Simulation summary

HSE06 predicts that O substituting for F (4-fold site) in CsPb2F5 (I4/mmm) (1 in 20) (remark: doubtful) has a net spin moment of the cell of 0.000 μB and a largest spin moment on one atom of 0.000 μB.
LDA gives Cu at the Zn position (CuZn) (next to 1 S and 3 Se) in ZnMgSSe (Cm, no. 8) (sublattice concentration 1/8) (remark: doubtful: the moment doesn't fit the electron count, so bands are partly filled on this k-mesh) a net spin moment of the cell of 0.522 μB and a largest spin moment on one atom of 0.162 μB.
r2SCAN+D3(BJ)-ATM predicts that the neutral Ir vacancy (Vac_Ir) (site 6 of 8) in Ir₂VTaGe₂ (Pm, no. 6) (calculated in a cell of 48 atoms) has a net spin moment of the cell of 1 μB and a largest spin moment on one atom of 1.425 μB.
HSE06 predicts that W substituting for Ag (5-fold site) in Ag6GeSO8 (I41/amd) (1 in 12) has a net spin moment of the cell of 1 μB and a largest spin moment on one atom of 0.576 μB.
PBEsol gives a neutral Cl vacancy in Cs2SrCdCl6 (Fm-3m) (30-atom cell) a net spin moment of the cell of 1 μB and a largest spin moment on one atom of 0.252 μB.
PBEsol predicts that Br at the Se position (BrSe) in pyrite-type MgSe₂ (Pa3̄, no. 205) (sublattice concentration 1/16) has a net spin moment of the cell of 0.999 μB and a largest spin moment on one atom of 0.399 μB.
DD-RSH-CAM gives Hg at the Ga position (HgGa) in wolframite-type TaGaO₄ (sublattice concentration 1/4) (remark: doubtful) a net spin moment of the cell of 0.250 μB and a largest spin moment on one atom of 0.073 μB.
GAM predicts that vanadium at the Sn position in CdI2-type SnSe₂ (25% V doping) (remark: doubtful: the moment doesn't fit the electron count, so bands are partly filled on this k-mesh) has a net spin moment of the cell of 1.377 μB and a largest spin moment on one atom of 1.764 μB.
r2SCAN+D3(BJ) predicts that O at the H position (OH) (12-fold site) in Ba₂H₃Br (P3̄m1, no. 164) (3.7% O doping) (remark: doubtful) has a net spin moment of the cell of 0.486 μB and a largest spin moment on one atom of 0.059 μB.
r2SCAN+D3(BJ) gives Sc substituting for Ba in tetragonal BaO2 (I4/mmm) (8.33% Sc) a net spin moment of the cell of 1 μB and a largest spin moment on one atom of 0.653 μB.
MS2 predicts that Ga at the Si position (GaSi) in Sr₂SiCN₄ (C2/m, no. 12) (sublattice concentration 1/4) has a net spin moment of the cell of 1 μB and a largest spin moment on one atom of 0.339 μB.
r2SCAN+rVV10 predicts that Al at the vanadium position (Al_V) in VTiO₄ (Pca2₁, no. 29) (sublattice concentration 1/8) has a net spin moment of the cell of 6 μB and a largest spin moment on one atom of 0.800 μB.
r2SCAN+D4 predicts that S at the Cl position (SCl) in AgLiCl₂ (P4̄m2, no. 115) (sublattice concentration 1/16) has a net spin moment of the cell of 1 μB and a largest spin moment on one atom of 0.414 μB.
LDA+U predicts that a neutral F interstitial (Fᵢ) in MnKCl₃ (P2₁/m, no. 11) (calculated in a cell of 30 atoms) (remark: not the ground state) has a net spin moment of the cell of 29 μB and a largest spin moment on one atom of 4.730 μB.
r2SCAN predicts that the neutral Cs self-interstitial (Csᵢ) in GaCsH₄ (Pnma, no. 62) (calculated in a cell of 48 atoms) (remark: doubtful: the moment doesn't fit the electron count, so bands are partly filled on this k-mesh) has a net spin moment of the cell of 0.750 μB and a largest spin moment on one atom of 0.029 μB.
GAM gives a neutral Co antisite on the As site (CoAs) in CoAsO₄ (Pnc2, no. 30) (calculated in a cell of 48 atoms) a net spin moment of the cell of 2 μB and a largest spin moment on one atom of 0.404 μB.
PBEsol predicts that the neutral Zr vacancy (VZr) in a sheet of ZrHf₂S₄Se₂ (calculated in a cell of 36 atoms) (remark: doubtful: the moment doesn't fit the electron count, so bands are partly filled on this k-mesh) has a net spin moment of the cell of 0.930 μB and a largest spin moment on one atom of 0.157 μB.
LDA predicts that Zn substituting for Au in Sc3CoAu2 (P4/mmm) (25% Zn) (remark: doubtful) has a net spin moment of the cell of 0.000 μB.
r2SCAN gives the neutral Li vacancy (VLi) in Li₆PO₅Cl (F4̄3m, no. 216) (calculated in a cell of 52 atoms) a net spin moment of the cell of 1 μB and a largest spin moment on one atom of 0.809 μB.
TASK predicts that a neutral Bi-on-Te antisite (3-fold site) in a sheet of Bi2Sb2Se3Te3 (20-atom cell) has a net spin moment of the cell of 1 μB and a largest spin moment on one atom of 0.230 μB.
PBEsol gives Au at the Ti position (AuTi) in lithium niobate-type TiMgO₃ (sublattice concentration 1/8) a net spin moment of the cell of 1 μB and a largest spin moment on one atom of 0.359 μB.
PBEsol predicts that In at the Zn position (InZn) (site 1 of 5) in Zn₅HgS₃Te₃ (P3m1, no. 156) (sublattice concentration 1/15) (remark: doubtful: the moment doesn't fit the electron count, so bands are partly filled on this k-mesh) has a net spin moment of the cell of 0.784 μB and a largest spin moment on one atom of 0.202 μB.
DD-RSH-CAM gives the neutral Rb vacancy (VRb) (6-fold site) in PbRb₄Br₆ (R3̄c, no. 167) (calculated in a cell of 44 atoms) a net spin moment of the cell of 1 μB and a largest spin moment on one atom of 0.095 μB.
r2SCAN predicts that F at the O position (FO) (4-fold site) in MoNa₄N₂O₂ (P1̄, no. 2) (sublattice concentration 1/8) has a net spin moment of the cell of 1 μB.